Simulation summary

Ti3Mn2In (P4/mmm) / DFT-r2SCAN / electrons per atom (filled shells, In 5p): 2.6 / band centre from the Fermi level (filled shells, In 5p): -3.20 eV
trigonal CeMn(PO₄)₂ (P3̄m1, #164) / r2SCAN+U / electrons per atom (filled shells, P 3p): 1.0 / band centre from the valence band top (filled shells, P 3p): -5.98 eV / electrons per atom (filled shells, O 2p): 5.0 / band centre from the valence band top (filled shells, O 2p): -3.74 eV
MgTi5N6 (C2/m) / DFT-r2SCAN / electrons per atom (filled shells, Ti 3d): 2.4 / band centre from the Fermi level (filled shells, Ti 3d): -4.08 eV / electrons per atom (filled shells, N 2p): 4.3 / band centre from the Fermi level (filled shells, N 2p): -5.06 eV
orthorhombic CaLa₅Ag₆ intermetallic (Cmmm, #65) / DFT-r2SCAN / electrons per atom (filled shells, La 5d): 2.3 / band centre from the Fermi level (filled shells, La 5d): -1.70 eV / electrons per atom (filled shells, La 4f): 0.1 / band centre from the Fermi level (filled shells, La 4f): -1.57 eV / electrons per atom (filled shells, Ag 4d): 9.7 / band centre from the Fermi level (filled shells, Ag 4d): -5.04 eV
Hf2Co2Cu (Immm) / DFT-r2SCAN / electrons per atom (filled shells, Hf 5d): 3.1 / band centre from the Fermi level (filled shells, Hf 5d): -2.51 eV / electrons per atom (filled shells, Co 3d): 7.9 / band centre from the Fermi level (filled shells, Co 3d): -2.12 eV / electrons per atom (filled shells, Cu 3d): 9.7 / band centre from the Fermi level (filled shells, Cu 3d): -3.29 eV
orthorhombic C₄H₄IN₃ (Cmce, #64) / r2SCAN+rVV10 / electrons per atom (filled shells, I 5p): 4.9 / band centre from the valence band top (filled shells, I 5p): -1.94 eV
La3PdZn2 (P4/mmm) / DFT-r2SCAN / electrons per atom (filled shells, La 5d): 2.4 / band centre from the Fermi level (filled shells, La 5d): -1.74 eV / electrons per atom (filled shells, La 4f): 0.2 / band centre from the Fermi level (filled shells, La 4f): -1.31 eV / electrons per atom (filled shells, Pd 4d): 9.2 / band centre from the Fermi level (filled shells, Pd 4d): -3.17 eV
ZrIrPdGa (F-43m) / DFT-r2SCAN / electrons per atom (filled shells, Zr 4d): 2.9 / band centre from the Fermi level (filled shells, Zr 4d): -3.41 eV / electrons per atom (filled shells, Ir 5d): 8.0 / band centre from the Fermi level (filled shells, Ir 5d): -3.10 eV / electrons per atom (filled shells, Pd 4d): 9.2 / band centre from the Fermi level (filled shells, Pd 4d): -3.88 eV
tetragonal HfZr₂Ni₄Sb₄ (hafnium zirconium nickel antimonide) (I4̄2m, #121) / DFT-r2SCAN / electrons per atom (filled shells, Hf 5d): 3.1 / band centre from the valence band top (filled shells, Hf 5d): -2.36 eV / electrons per atom (filled shells, Zr 4d): 3.2 / band centre from the valence band top (filled shells, Zr 4d): -2.35 eV / electrons per atom (filled shells, Ni 3d): 8.9 / band centre from the valence band top (filled shells, Ni 3d): -1.91 eV
orthorhombic LaBi₃O₄Cl₄ (Amm2, #38) / DFT-r2SCAN / electrons per atom (filled shells, Bi 6p): 1.3 / band centre from the valence band top (filled shells, Bi 6p): -3.12 eV / electrons per atom (filled shells, O 2p): 4.9 / band centre from the valence band top (filled shells, O 2p): -2.15 eV / electrons per atom (filled shells, Cl 3p): 5.5 / band centre from the valence band top (filled shells, Cl 3p): -1.49 eV
orthorhombic EuAg₂SnSe₄ (europium silver tin selenide) (I222, #23) / r2SCAN+rVV10 / electrons per atom (filled shells, Ag 4d): 9.8 / band centre from the valence band top (filled shells, Ag 4d): -4.67 eV / electrons per atom (filled shells, Eu 5d): 1.2 / electrons per atom (filled shells, Eu 4f): 7.0 / band centre from the valence band top (filled shells, Eu 4f): -0.24 eV / electrons per atom (filled shells, Sn 5s): 1.3
orthorhombic La₂CrSbO₇ (Imma, #74) / r2SCAN+U / electrons per atom (filled shells, Sb 5s): 0.7 / band centre from the valence band top (filled shells, Sb 5s): -9.39 eV / electrons per atom (filled shells, Sb 5p): 1.1 / band centre from the valence band top (filled shells, Sb 5p): -6.09 eV / electrons per atom (filled shells, O 2p): 4.9 / band centre from the valence band top (filled shells, O 2p): -3.61 eV
triclinic C₁₉H₁₄N₂O₄ (P1̄, #2) / r2SCAN+rVV10 / electrons per atom (filled shells, N 2p): 3.8 / band centre from the valence band top (filled shells, N 2p): -6.09 eV
Ti3Ta2Ge3 (P63/mcm) / DFT-r2SCAN / electrons per atom (filled shells, Ti 3d): 2.9 / band centre from the Fermi level (filled shells, Ti 3d): -1.78 eV / electrons per atom (filled shells, Ta 5d): 4.2 / band centre from the Fermi level (filled shells, Ta 5d): -2.73 eV / electrons per atom (filled shells, Ge 4s): 1.3 / band centre from the Fermi level (filled shells, Ge 4s): -9.65 eV
trigonal La₆Cu₆O₁₇ (lanthanum copper oxide) (P312, #149) / DFT-r2SCAN / electrons per atom (filled shells, O 2p): 4.8 / band centre from the Fermi level (filled shells, O 2p): -2.83 eV
tetragonal Ba₅In₄Bi₅ intermetallic (P4nc, #104) / r2SCAN+rVV10 / electrons per atom (filled shells, Ba 5p): 6.0 / band centre from the Fermi level (filled shells, Ba 5p): -13.65 eV / electrons per atom (filled shells, In 5s): 1.3 / band centre from the Fermi level (filled shells, In 5s): -5.21 eV / electrons per atom (filled shells, In 5p): 2.2 / electrons per atom (filled shells, Bi 6s): 1.8